When BiCl (C2/m) is calculated with r²SCAN+D3(BJ), the average distance from the Cl site to its 2 nearest neighbors is 2.779 Å.